transition-state theory on ωB97M-V//r²SCAN+rVV10 with a CCSD(T) cluster correction predicts that the reaction O-SiH2I* + H2O → O-SiH2(OH)* + HI (co-reactant's ligand exchange; following O-H* + SiH2I2 → O-SiH2I* + HI; the grafted Si is bonded to one O of the surface) on OH-covered a-SiO₂ with 4.1 OH nm⁻² (periodic surface cell, 1.45 nm²) (remark: r2SCAN+rVV10 missed its lab check on barriers; one patch of a glass that a learned potential made) has a log10 of the surface reaction rate constant in s⁻¹, starting from the adsorbed state, at 300 °C of 4.3 and a log10 of the surface reaction rate constant in s⁻¹, starting from the adsorbed state, at 400 °C of 5.3.
transition-state theory on rev-vdW-DF2//r²SCAN+rVV10 predicts that the reaction H* + H* → H2(g) (recombinative desorption) at neighbouring atoms of two dimers in one row (Si-H and Si-H) on H:Si(001)-2×1 with one Sn atom paired with the first atom in its dimer (periodic surface cell, 2.36 nm²) (remark: r2SCAN+rVV10 missed its lab check on barriers) has a lg(k/s⁻¹) at 400 °C of -1.3, a lg(k/s⁻¹) at 600 °C of 2.3, a lg(k/s⁻¹) at 800 °C of 4.5 and a lg(k/s⁻¹) at 1000 °C of 6.1.